Computed values

[rev-vdW-DF2] HfTiTe2 (P-62m) (remark: doubtful: it includes the strain energy of another functional's geometry): ΔE_mix vs. P6̄m2 TiTe and P6̄m2 HfTe = 0.201 meV per atom
[DFT-r2SCAN] HfTi₂Te₃ (P6̄2c): ΔE_mix vs. P6̄m2 TiTe and P6̄m2 HfTe = 12.12 meV per atom